- Cu4HfS4 [I-42m]: r²SCAN rms atomic displacement of copper per Cartesian direction at 298 K 0.129 angstrom, rms atomic displacement of hafnium per Cartesian direction at 298 K 0.072 angstrom, rms atomic displacement of sulfur per Cartesian direction at 298 K 0.095 angstrom
- FeO [C2/c]: r²SCAN+U rms atomic displacement of iron per Cartesian direction at 298 K 0.075 angstrom, rms atomic displacement of oxygen per Cartesian direction at 298 K 0.079 angstrom
- SrZnZr2N4 [Cmcm, no. 63]: r²SCAN rms atomic displacement of strontium per Cartesian direction at 298 K 0.079 angstrom, rms atomic displacement of zinc per Cartesian direction at 298 K 0.064 angstrom, rms atomic displacement of zirconium per Cartesian direction at 298 K 0.071 angstrom, rms atomic displacement of nitrogen per Cartesian direction at 298 K 0.074 angstrom
- PbTiO3 [R-3]: r²SCAN+rVV10 rms atomic displacement of lead per Cartesian direction at 298 K 0.103 angstrom, rms atomic displacement of titanium per Cartesian direction at 298 K 0.103 angstrom, rms atomic displacement of oxygen per Cartesian direction at 298 K 0.109 angstrom
- RbHgF5 [C2/m, no. 12]: r²SCAN rms atomic displacement of rubidium per Cartesian direction at 298 K 0.167 angstrom, rms atomic displacement of mercury per Cartesian direction at 298 K 0.140 angstrom, rms atomic displacement of fluorine per Cartesian direction at 298 K 0.196 angstrom
- CaCrSi4O10 [P4/ncc]: r²SCAN+U rms atomic displacement of calcium per Cartesian direction at 298 K 0.091 angstrom, rms atomic displacement of chromium per Cartesian direction at 298 K 0.082 angstrom, rms atomic displacement of silicon per Cartesian direction at 298 K 0.076 angstrom, rms atomic displacement of oxygen per Cartesian direction at 298 K 0.116 angstrom
- Na2BaCuV2O8 [C2/c, no. 15]: r²SCAN rms atomic displacement of sodium per Cartesian direction at 298 K 0.126 angstrom, rms atomic displacement of barium per Cartesian direction at 298 K 0.097 angstrom, rms atomic displacement of copper per Cartesian direction at 298 K 0.092 angstrom, rms atomic displacement of vanadium per Cartesian direction at 298 K 0.080 angstrom, rms atomic displacement of oxygen per Cartesian direction at 298 K 0.110 angstrom
- 6H-CaAlSi [P63/mmc]: r²SCAN rms atomic displacement of calcium per Cartesian direction at 298 K 0.102 angstrom, rms atomic displacement of aluminum per Cartesian direction at 298 K 0.133 angstrom, rms atomic displacement of silicon per Cartesian direction at 298 K 0.098 angstrom
- defect chalcopyrite zinc aluminum telluride: r²SCAN+rVV10 rms atomic displacement of zinc per Cartesian direction at 298 K 0.123 angstrom, rms atomic displacement of aluminum per Cartesian direction at 298 K 0.110 angstrom, rms atomic displacement of tellurium per Cartesian direction at 298 K 0.108 angstrom
- YRhTe [F-43m, no. 216]: r²SCAN rms atomic displacement of yttrium per Cartesian direction at 298 K 0.074 angstrom, rms atomic displacement of rhodium per Cartesian direction at 298 K 0.083 angstrom, rms atomic displacement of tellurium per Cartesian direction at 298 K 0.073 angstrom
- Co2O(PO4) [C2/c, no. 15]: r²SCAN+U rms atomic displacement of cobalt per Cartesian direction at 298 K 0.071 angstrom, rms atomic displacement of phosphorus per Cartesian direction at 298 K 0.059 angstrom, rms atomic displacement of oxygen per Cartesian direction at 298 K 0.084 angstrom
- Ba2UO2(PO4)2 [P-1, no. 2]: r²SCAN rms atomic displacement of barium per Cartesian direction at 298 K 0.106 angstrom, rms atomic displacement of uranium per Cartesian direction at 298 K 0.087 angstrom, rms atomic displacement of phosphorus per Cartesian direction at 298 K 0.090 angstrom, rms atomic displacement of oxygen per Cartesian direction at 298 K 0.119 angstrom
- Th3P4-type trizirconium tetranitride: r²SCAN rms atomic displacement of zirconium per Cartesian direction at 298 K 0.059 angstrom, rms atomic displacement of nitrogen per Cartesian direction at 298 K 0.066 angstrom
- RhRuF6 [R-3, no. 148]: r²SCAN rms atomic displacement of rhodium per Cartesian direction at 298 K 0.074 angstrom, rms atomic displacement of ruthenium per Cartesian direction at 298 K 0.073 angstrom, rms atomic displacement of fluorine per Cartesian direction at 298 K 0.102 angstrom
- dialuminum triselenide (Al2Se3) [P3m1, no. 156]: r²SCAN+rVV10 rms atomic displacement of aluminum per Cartesian direction at 298 K 0.104 angstrom, rms atomic displacement of selenium per Cartesian direction at 298 K 0.098 angstrom
- monoclinic potassium chlorate(V) [P21/m, no. 11]: r²SCAN rms atomic displacement of potassium per Cartesian direction at 298 K 0.156 angstrom, rms atomic displacement of chlorine per Cartesian direction at 298 K 0.150 angstrom, rms atomic displacement of oxygen per Cartesian direction at 298 K 0.186 angstrom